Calculated properties

| crystal | symmetry | system | theory | remark | result |
|---|---|---|---|---|---|
| Al3B2As5 | Imm2 | - | DFT (PBEsol) | doubtful | εs 12.4 |
| In3GaP3As | Cm | -1.2% isotropic strain within the (001) plane | PET-MAD-S 1.6 (machine-learned potential) | - | cell volume per atom 24.6 Å3/atom |
| Au2Cu2InSn | I4mm | - | DFT (r2SCAN) | - | lowest optical phonon frequency at Γ (imaginary shown as negative) 40.08 1/cm |
| Li3TaSSe3 | R3m | - | PET-OMAD-S+D3(BJ) (machine-learned potential) | doubtful: it relaxed to a cell whose proportions differ from the given one's by over 8% | G_Hill 4.66 GPa; Hill Young's modulus EH 12.34 GPa; elastic stiffness c11 16.36 GPa; elastic stiffness c12 6.12 GPa; elastic stiffness c13 11.28 GPa; elastic stiffness c33 20.24 GPa |
| Al6PAs5 | P3m1 | - | DFT (PBEsol) | doubtful: two programs disagree under PBEsol | ε∞ (isotropic average) 9.309; n_avg (long-wavelength limit, mean over directions) 3.051 |
| HgZn2SeTe2 | Imm2 | - | hybrid DFT (HSE06) | - | calculated band gap 1.27 eV |
| CoAuBi3 | P2_1/m | +2% isotropic strain within the (001) plane | DFT (r2SCAN) | - | lowest optical phonon frequency at Γ (imaginary shown as negative) 25.72 1/cm |
| Mg2Hg3O5 | I4/mmm | - | DFT (LDA) | doubtful: it includes the strain energy of another functional's geometry | formation energy -1.46 eV atom⁻¹ |
| CdHgS2 | P3m1 | - | DFT (PBEsol) | - | cell volume per atom 25.2 Å3/atom |
| BaCaAuP | F-43m | - | WC | - | formation energy -0.86 eV atom⁻¹ |
| Sr2AlGa3S4Se4 | Pm | - | r2SCAN+D4 | - | cell volume per atom 25.1 Å3/atom |
| Zr2Pt | Immm | - | hybrid DFT (HSE06) | - | bulk modulus 147 GPa |
| MoPt2 | Immm | - | PET-OMat-S (machine-learned potential) | - | lowest optical phonon frequency at Γ (imaginary shown as negative) 99.72 1/cm |
| Cs3Rb2LiSb2 | R-3m | - | DFT (PBEsol) | - | formation energy -0.44 eV atom⁻¹ |
| NaPtPS4 | I4/mcm | - | HSE12 | - | CBM effective mass 0.55 m0 |
| Ca3Cd2Cu2As4 | P-3m1 | -2.25% isotropic strain within the (11-20) plane | DFT (PBEsol) | - | strain energy per atom 8.667 meV atom⁻¹; average in-plane stress (tensile positive) -3.016 GPa |